Simulation summary

compound  space group  system  theory  50% thermal conductivity accumulation frequency at 100 nm grain size [1/cm]  90% thermal conductivity accumulation frequency at 100 nm grain size [1/cm]
NbOI2  C2  at 600 K  r²SCAN+rVV10  70  572
Sr3Ta2O8  C2/c  T = 600 K  DFT-r2SCAN  51  188
CaCuF4  I4/mcm  T = 600 K  DFT-r2SCAN  73  251
SrMgSn(PO4)2  P-1  T = 300 K  DFT-r2SCAN  44  185
LaOI  P4/nmm  T = 300 K  r²SCAN+rVV10  66  331
wurtz-stannite AgCd2GaS4  -  T = 300 K  DFT-r2SCAN  33  90
PdCrO4  Cmmm  T = 300 K  DFT-r2SCAN  166  307
Sr3PtO6  R-3  at 600 K  DFT-r2SCAN  50  142
Rb2Si4O9  P6_3/m  T = 300 K  DFT-r2SCAN  137  420
MoCl3  P-31c  T = 600 K  r²SCAN+U+rVV10  51  107
Ca2Sn3O8  P6_3mc  T = 300 K  DFT-r2SCAN  75  221
La2GaAlO6  C2/m  T = 300 K  DFT-r2SCAN  110  456